First-principles data

Calculations on a Zn atom (bonded to 4 O at 1.89 to 1.98 Å) in amorphous InGaZnO4 (pristine structure from quench run 1) with LAK on r2SCAN geometries (remark: such values missed their lab check; a learned potential made the glass) yield an electric quadrupole interaction constant C_Q(⁶⁷Zn) of -12.5 MHz.